{"formula": "HgCd₂STe₂", "sg": "C2", "xc": "HSE06 hybrid DFT", "enthalpy of formation [eV/atom]": -0.41}
{"formula": "NaRuF₆", "sg": "R-3", "xc": "PET-OMat-S (machine-learned potential)", "remark": "doubtful: it relaxed to a cell whose proportions differ from the given one's by over 8%; without LO-TO splitting", "highest-frequency Γ mode without LO–TO splitting [cm⁻¹]": 632}